1. tetragonal YMnCoC$_{2}$ (yttrium manganese cobalt carbide) (#119): DFT-r2SCAN nearest neighbours (Co–C) 1.94 Å, nearest neighbours (Mn–C) 1.94 Å, nearest neighbours (Y–C) 2.87 Å
2. LaPdSn3 (Cmmm): DFT-r2SCAN interband ε2 (0.5 eV) 31, interband ε2 (0.75 eV) 28, interband ε2 (1 eV) 31, interband ε2 (1.25 eV) 29, interband ε2 (1.5 eV) 26, interband ε2 (2 eV) 20
3. trigonal NaZnVCl$_{6}$ (sodium zinc vanadium chloride) (#163): r2SCAN+U mean electron effective mass 11.00 m_e
4. Yb6IrO12 (R-3): DFT-r2SCAN net magnetic moment 0.5 μB/atom
5. Rb2Li2ThS4 (C2/m): r2SCAN+rVV10 mean Bader charge (Rb) 0.81 e, mean Bader charge (Li) 0.87 e, mean Bader charge (Th) 2.35 e, mean Bader charge (S) -1.43 e
6. triclinic Na$_{2}$AgCdBr$_{6}$ (sodium silver cadmium bromide) (#1): r2SCAN+rVV10 electron mass (at 13° from [11−1]) 3.9 m_e, electron mass (at 11° from [1−11]) 9.2 m_e
7. monoclinic BiInO$_{4}$ (bismuth indium oxide) (#13): r2SCAN shifted to the HSE06 gap refractive index at long wavelengths 2.35, electronic permittivity 5.54, refractive index at 589 nm 2.45, birefringence at long wavelengths 0.092, birefringence at 589 nm 0.273, onset of direct absorption at 1 per μm 1.18 eV
8. monoclinic AgSbS$_{2}$ (#13): DFT-r2SCAN mean Bader basin volume (Ag) 19.8 Å³, mean Bader basin volume (Sb) 21.7 Å³, mean Bader basin volume (S) 24.0 Å³
9. rhombohedral MgPd$_{6}$Au$_{8}$ intermetallic (#148): DFT-r2SCAN states at Fermi level with spin-orbit coupling 0.29 per eV per atom
10. rhombohedral SnSbP$_{2}$ (#166): DFT-r2SCAN elastic constant (C11) 132 GPa, elastic constant (C12) 47.3 GPa, elastic constant (C13) 59.4 GPa, elastic constant (C33) 123 GPa, elastic constant (C44) 55.4 GPa, elastic constant (C14) 17.5 GPa
11. monoclinic ScHf$_{2}$Zr$_{3}$N$_{6}$ (scandium hafnium zirconium nitride) (#12): DFT-r2SCAN reflectance (450 nm) 71 %, reflectance (550 nm) 89 %, reflectance (633 nm) 92 %, reflectance (650 nm) 92 %
12. tetragonal Ti$_{4}$Mo intermetallic (#87): DFT-r2SCAN volume 17 Å³/atom
13. GaNbO4 (I41md): DFT-r2SCAN elastic constant (C11) 424 GPa, elastic constant (C12) 51.7 GPa, elastic constant (C13) 162 GPa, elastic constant (C33) 417 GPa, elastic constant (C44) 91.7 GPa, elastic constant (C66) 50.1 GPa
14. orthorhombic La$_{5}$PdTe$_{2}$ (lanthanum palladium telluride) (#55): r2SCAN+rVV10 volume 31 Å³/atom
15. AgGeTeO6 (C2/c): DFT-r2SCAN hole mass (along [10−1]) 1.6 m_e, hole mass (along b) 2.0 m_e, hole mass (at 26° from the normal to the bc plane) 16 m_e
16. Ti3SBr7 (P3m1): DFT-HSE06 sizes of the largest moments within atomic spheres (Ti) 0.83 μB
17. tetragonal Hf$_{4}$CuZn intermetallic (#123): DFT-r2SCAN calculated band gap 0.0 eV
18. Ca2Rh3IrGe4 (P-4m2): DFT-r2SCAN unscreened plasma energy of free electrons 4.17 eV, least unscreened plasma energy over polarisations 3.67 eV, lowest plasmon 14.76 eV, sunlight absorbed by an opaque piece 48 %, daylight through a 10 nm film 32 %, width of hyperbolic range 0.00 eV
19. triclinic C$_{16}$H$_{15}$N$_{3}$ (#2): r2SCAN+rVV10 nearest neighbours (C–H) 1.08 Å, nearest neighbours (C–N) 1.32 Å, nearest neighbours (N–N) 1.35 Å, nearest neighbours (C–C) 1.39 Å
20. monoclinic YScSi$_{2}$O$_{7}$ (#5): DFT-r2SCAN field gradient Vzz (Si) 2.24 ×10²¹ V/m², field gradient's asymmetry (Si) 0.48
21. Cu4PdS4 (I-42m): DFT-r2SCAN wavelength (dip in reflectance) 480 nm, reflectance (dip in reflectance) 23 %
22. cubic LiBa$_{4}$Sb$_{3}$O$_{12}$ (#229): DFT-r2SCAN mean electron effective mass 0.40 m_e
23. orthorhombic Y$_{2}$NiTe (yttrium nickel telluride) (#63): DFT-r2SCAN electrons per atom (filled shells, Y 4d) 2.1, band centre from the Fermi level (filled shells, Y 4d) -2.22 eV, electrons per atom (filled shells, Ni 3d) 8.9, band centre from the Fermi level (filled shells, Ni 3d) -1.77 eV, electrons per atom (filled shells, Te 5s) 1.7, band centre from the Fermi level (filled shells, Te 5s) -12.18 eV
24. monoclinic MnAl$_{2}$Cl$_{8}$ (manganese aluminum chloride) (#15): DFT-HSE06 calculated band gap 5.6 eV